Computed values

AMSET without the carriers' screening of phonons (r²SCAN's bands fitted to HSE06's, with spin-orbit coupling) gives zirconium diiodide [No. 160] a μp at 900 K from AMSET of 341 cm2/V·s, a (S²σ)_max for hole doping (AMSET, T = 900 K) of 76.0 μW/(cm K²), a S (AMSET, p = 10¹⁹ cm⁻³, T = 900 K) of 445 μV K⁻¹, a figure of merit zT at 900 K and optimal hole doping, using an assumed value of κl of 3.04, a hole mobility μh at 900 K along the second-highest-mobility axis (AMSET) of 508 cm2/V·s and a polar optical phonon scattering rate of holes in the pure crystal at 900 K of 2.8 per ps.

r²SCAN+rVV10 predicts that Mo4O4(PO4)5 [No. 9] has an average volume per atom of 14.2 Å3/atom.